Calculated properties

We ran PBEsol on RuCo2MnNi4 (space group P-4m2) and found that its density is 9.631 g/cm³, its mean distance to the nearest neighbour is 2.477 Å, its lattice constant a is 3.543 Å, its lattice constant c is 6.988 Å and its mean distance from the Ru site to its 12 nearest neighbours is 2.494 Å.
We ran PBE+D3(BJ) on vanadium(IV) sulfide (space group P6<sub>3</sub>/mmc, no. 194) and found that its density is 4.000 g/cm³, its mean distance to the nearest neighbour is 2.336 Å, its lattice constant a is 3.142 Å, its lattice constant c is 11.18 Å and its mean distance from the V site to its 6 nearest neighbours is 2.336 Å.